DFT results

YMgAg (Pnma)
functional: r2SCAN
plasma energy: 3.29 eV
v_F,rms: 3.92 ×10⁵ m/s
λ × ρ_0: 19.3 ×10⁻¹⁶ Ω m²
lowest free-carrier plasma energy: 2.41 eV
ħω_p (max): 3.94 eV
ρλ along the most favorable axis: 14.3 ×10⁻¹⁶ Ω m²

HfTiSn (P-62m)
functional: r2SCAN
remark: metallic, and in good metals electrons carry most of the heat
Pugh's ratio B/G: 2.18
speed of longitudinal sound waves: 4.60 km/s
shear wave velocity: 2.45 km/s
average sound speed v_avg: 2.74 km/s
Θ_D: 299 K
κ_L,min: 0.71 W/(m·K)

Y2SnSb (Cmcm)
functional: r2SCAN+rVV10
incompressibility: 67 GPa

Zr2Se3S (Pmn2_1)
functional: r2SCAN+rVV10
C44: 6.6 GPa
C55: 7.0 GPa
C66: 47.1 GPa

LaTh3Bi4 (Cmmm)
functional: r2SCAN+rVV10
unscreened Drude plasma energy: 3.98 eV
lowest plasmon frequency: 1.13 eV
transparency window width above the plasmon energy: 0.00 eV
solar absorptance of an opaque sample: 59 %
luminous transmittance of a 10 nm thick film: 42 %
width of the energy range where the principal components of Re ε differ in sign: 0.00 eV

Mg2Co2Ga (P4/mbm)
functional: r2SCAN
electric field gradient (EFG) V_zz at magnesium nuclei: 1.72 ×10²¹ V/m²
Mg-site field-gradient asymmetry parameter: 0.57
magnitude of the Mg quadrupole coupling constant: 8.27 MHz
highest zero-field quadrupole resonance frequency of the Mg nuclei: 2.35 MHz
electric field gradient (EFG) V_zz at cobalt nuclei: 5.41 ×10²¹ V/m²
Co-site field-gradient asymmetry parameter: 0.31

AgAu2AlTe4 (I-42m)
functional: r2SCAN+rVV10
incompressibility: 58 GPa

Li2CeLuF8 (I-4)
functional: r2SCAN+U
Ce 5d orbital occupancy per atom: 0.9
band center ε_5d − E_VBM of occupied Ce states: -6.50 eV
Ce 4f orbital occupancy per atom: 1.2
band center ε_4f − E_VBM of occupied Ce states: -0.33 eV
Lu 5d orbital occupancy per atom: 0.9
band center ε_5d − E_VBM of occupied Lu states: -6.53 eV

C24H22Na2O12P4 (P-1)
functional: r2SCAN+rVV10
C11: 38.2 GPa
C12: 20.4 GPa
C13: 24.3 GPa
C22: 44.9 GPa
C23: 16.9 GPa
C33: 96.9 GPa

AcSCl (P2_1/c)
functional: r2SCAN+rVV10 shifted to the HSE06 gap
direct-transition absorption onset at α = 1 × 10⁴ cm⁻¹: 4.48 eV
calculated blueshift of the absorption onset from the bandgap: 0.09 eV
direct-transition absorption onset at α = 10 × 10⁴ cm⁻¹: 4.65 eV
linear absorption coefficient (direct transitions, 589 nm): 0.00 per μm
theoretical maximum power conversion efficiency of a 0.5 μm thick solar cell from direct absorption: 0.0 %

TlYBeF6 (P2_1/m)
functional: r2SCAN + SOC
energy separation of the spin-split valence bands: 0.00 meV
α (VB spin splitting): 0.00 eV Å
conduction band spin-splitting energy: 0.00 meV
CB spin-splitting coefficient α: 0.00 eV Å

CaAu3Al3 (P2_1/m)
functional: r2SCAN
Au 5d orbital occupancy per atom: 9.6
mean energy of the filled gold 5d states measured from the Fermi level: -5.63 eV
Al 3p orbital occupancy per atom: 2.4
mean energy of the filled aluminum 3p states measured from the Fermi level: -4.15 eV